compound  symmetry  system  method  ionization energy [eV]
Cd3SSeTe  Imm2  (100) surface, 4.4 Å film  GGA-PBE  5.38
orthorhombic HgZn₂S₂Se  Imm2  (100) facet, 7.9 Å film  PBE+D4  5.74